First-principles data

## PbTaS<sub>2</sub> (lead tantalum sulfide) [P6<sub>3</sub>/mmc]
DFT-r2SCAN results
ρ: 8.58 g/cm3
decomposition energy ΔE<sub>d</sub> (compound minus competing phases): -19 meV per atom
cohesive energy per atom: 5.18 eV per atom
density of states at the Fermi energy: 0.30 per eV per atom